Computed values

Q: What does PET-OMat-S (machine-learned potential) give for Mg2SnSiN4 [I-4] (+1.5% biaxial strain in the (100) plane)?
A: The energy relative to the unstrained cell is 3.538 meV/atom and the mean in-plane stress, positive in tension is 3.003 GPa.